Simulation summary

Compound; Functional; Remark; log10 of an upper bound on the high-pressure rate constant in s⁻¹ at 200 °C; log10 of an upper bound on the high-pressure rate constant in s⁻¹ at 300 °C; log10 of an upper bound on the high-pressure rate constant in s⁻¹ at 400 °C
gas-phase reaction WF4Cl2 → WF3Cl2 + F; a collision-limit estimate on CCSD(T)//PBE0-D3(BJ); not checked against measurements; -27.9; -19.8; -14.1
gas-phase reaction [InH2(OH)]2 → 2 InH2(OH); a collision-limit estimate on ωB97M-V//PBE0-D3(BJ); not checked against measurements; -3.5; 0.3; 3.0